First-principles data

Task: estimate the B2GP-PLYP-D3(BJ)//ωB97X-D3(BJ) result for the gas-phase reaction e + HNO<sub>3</sub> → HONO + O⁺ + 2e (parent molecule: nitric acid) (remark: this method's mean absolute error is over its lab check's limit).
Answer: thermochemical threshold at 0 K 16.75 eV

Task: estimate the PBEsol ΔSCF on r²SCAN+rVV10 geometries result for a Hf atom (in C9H17HfN2O3; bonded to 2 N and 5 C, and to 2 O of the surface) of the adsorbed product of the step O-Hf(C5H5)(NMe2)2* + O3 → O-Hf(C5H5)(NMe2)(NMeCH2-OOOH)* (earlier: HfCp(NMe2)3 binds at O-H and loses NMe2 as HNMe2) on OH-terminated m-HfO<sub>2</sub>(-111) (terminal OH: 2.3 nm⁻², bridging OH: 2.3 nm⁻²) (adsorption density 0.76 nm⁻²) (remark: its lab check passed, but had no case like this; the product may have lower forms; less sure for a transition metal in a compound).
Answer: hafnium 4f7/2 core-electron binding energy shift (ΔCEBE) from the same level in the substrate -0.08 eV

Task: estimate the ωB97M-V/C-PCM//B3LYP-D4 with no outer waters and a literature proton hydration energy result for [Co(H<sub>2</sub>O)<sub>6</sub>]²⁺(aq) ⇌ [Co(OH)(H<sub>2</sub>O)<sub>5</sub>]⁺(aq) + H⁺(aq) (remark: the same calculation in ωB97M-V/SMD missed its lab check).
Answer: −log K<sub>a</sub> at 25 °C 6.7

Q: What does HSE06 on r²SCAN geometries give for an O atom (bonded to 1 In and 3 Zn at 1.98 to 2.11 Å) in In-Ga-Zn oxide (amorphous, 2:1:2 metal atomic ratio) (quenched, defect-free, sample ID 4) (remark: such values missed their lab check; a learned potential made the glass)?
A: The C_Q(¹⁷O) is -4.14 MHz.

Q: What does harmonic transition-state theory on optB88-vdW//rev-vdW-DF2 give for the reaction Mo((CH3)3CN)2(N(CH3)2)2* → Mo((CH3)3CN)2(N(CH3)2)* + N(CH3)2* on Mo(110) precovered with 9.1 O per nm² (in-plane cell area 1.75 nm²) (remark: the same calculation in rev-vdW-DF2 missed its lab check on clean surfaces' barriers; the saddle has no imaginary mode on a rigid slab; may be too fast, as any rise to the separated fragments isn't counted)?
A: The log10 γ (reaction probability per gas-phase collision with the surface, no blocking by the layer, 300 °C) is 0.0.

Q: What does HSE06 on r²SCAN geometries give for an O atom (neighbours Ga at 1.89 Å (which has 3 O), Ga at 1.92 Å (4 O), In at 2.24 Å (6 O); 2.03 Å from the defect) at an O vacancy holding one H (charge 0; as H on metal; the missing O was bonded to 3 Ga; nearest metals Ga at 1.6 Å, Ga at 1.9 Å, Ga at 2.3 Å, Ga at 3.4 Å and Ga at 3.6 Å) in amorphous indium-gallium oxide (1:5 In:Ga) (remark: a learned potential made the glass; this form is never the stable one in HSE06)?
A: The s-orbital spin population in the atom's PAW sphere is 0.007 electrons and the p component of the local spin magnetization in the PAW sphere is 0.066 electrons.

Task: estimate the DFT-PBEsol result for an anatase TiO<sub>2</sub> supercell of 8 formula units with 2 Ti replaced by B and 1 O vacancy (lowest in energy of the arrangements tried, cell shape and volume relaxed, space group P1, parent anatase cell axes with a ≤ b) (remark: not checked against measurements; the anatase cell is probably only metastable; the cell is polar, so this may be a frozen ferroelectric's response; includes local shifts around the defects).
Answer: P<sub>ionic</sub> from formal oxidation states 32.1 μC cm⁻²

Task: estimate the scalar-relativistic CCSD(T) result for a free pair of neutral arsenic and yttrium atoms (lowest-energy state found, zero impact parameter, as a function of c.m. collision energy) (remark: not checked against measurements; less sure, as one determinant describes the pair poorly).
Answer: closest-approach distance at 30 eV 1.410 Å

Task: estimate the DFT-PBEsol result for an anatase cell of 8 TiO<sub>2</sub> units with 6 of its titanium atoms replaced by hafnium (single SQS, zero stress, space group C2/m, ideal anatase axes with a ≤ b) (remark: the same calculation in r2SCAN+rVV10 missed its lab check).
Answer: soft-mode frequency ω<sub>s</sub> in the a direction 121 cm^-1, frequency of the soft mode polarized along b 239 cm^-1, soft-mode frequency along the c axis 306 cm^-1, soft-mode fraction of the ionic dielectric constant along a 0.11, relative weight of the soft mode in the phonon part of the permittivity (E ∥ b) 0.26 and fraction of the c-axis ionic permittivity due to the soft mode 0.27

Q: What does r²SCAN-D4//ωB97X-D3(BJ) give for fragmentation of a free HfBr molecule into Hf⁺ + Br⁻ by inelastic electron scattering (remark: not checked against measurements; includes a large, rough spin-orbit shift; an atom's spin-orbit lowering may be too small)?
A: The thermochemical threshold at 0 K is 7.64 eV.

Q: What does ωB97M(2)//PBE0-D3(BJ) give for the gas-phase reaction PtCp2 + H2O → PtCp(OH) + CpH (remark: not checked against measurements; the saddle lies below the separated products; the barrier from the reactants' complex may be much higher)?
A: The ΔH^‡ at 298 K for one step, referenced to isolated reactants is 60.2 kJ mol⁻¹.

Q: What does r²SCAN+rVV10 give for the reaction Al-N + HF → Al-F + H-N of one molecule with one Al-N bond in amorphous AlN (at one 1.9 Å bond picked as typical, with the attacked Al bonded to 4 N, and the leaving N to 4 Al at angles of 112°, 116° and 121° to the bond, in the product) (remark: a learned potential made the glass; other bonds change too; the molecule falls apart with no barrier; the attacked bond doesn't fully break)?
A: The r(Al_attacked–N_leaving) is 2.10 Å, the d(Al–F) between the attacked atom and the F from the molecule is 2.25 Å, the distance between the attacking molecule's fluorine and the transferring hydrogen is 2.80 Å and the distance between the leaving N and the transferred H is 1.04 Å.

Task: estimate the HSE06+D3(BJ)//r²SCAN+rVV10 result for Ti_4 cluster on α-cristobalite SiO<sub>2</sub>(101) functionalized with F at 4.9 per nm² (non-reacted adsorption configuration) (remark: the same calculation in r2SCAN+rVV10 missed its lab check; may include a change of the surface itself; rests on an intact structure that is metastable against reacting with the surface; its magnetic state differs between methods; the flat form isn't level).
Answer: energy of the heaped or upright form less the flat-lying form 0.36 eV

Task: estimate the DFT-HSE06 result for a V<sub>Ga</sub> center in alpha-gallium nitride (charge -1, spin 1, about Cs symmetry, nucleus: Ga with 4 N at 1.87 to 2.01 Å, 4.68 Å from the atom with the most spin).
Answer: e²qQ/h for ⁶⁹Ga -27.6 MHz, EFG asymmetry parameter η 0.43, local spin population from Voronoi analysis 0.001 electrons, s-orbital spin population in the atom's PAW sphere -0.001 electrons and d-orbital spin population in the atom's PAW sphere 0.001 electrons

Q: What does PBE0-D3(BJ)/SMD//B3LYP-D4 with no outer waters give for the aqueous conversion of [Ni(C5H7NO4)(H2O)3] (octahedral, triplet, ligand bound by 1 amine N and 2 carboxyl O) to [Ni(C5H7NO4)(H2O)4] (octahedral, triplet, ligand bound by 1 amine N and 1 carboxyl O) (balanced by liquid water; ligand, in any protonation state: L-glutamate) (remark: not checked against measurements)?
A: The ΔG°(25 °C) is 26.5 kJ mol⁻¹.

Task: estimate the r²SCAN+rVV10 result for the reaction Hf(OiPr)4 → C12H27HfO4* + H* (by C-H scission; Hf(OiPr)4 = tetraisopropoxohafnium) at a full inhibitor layer of butanethiol (bound by BuSH → C4H9S* + ½ H2; 6.1 per nm²) on clean Cu(111) surface (A = 1.48 nm² per cell) (remark: not checked against measurements; a surface atom is drawn up, over an unknown barrier; from a constrained structure, not a true saddle).
Answer: E<sub>TS</sub> relative to the separated reactants 3.03 eV, activation energy E<sub>a</sub> referenced to the adsorbed state 3.71 eV and ΔE<sub>TS</sub>, inhibited minus uninhibited surface, each at its best site 4.05 eV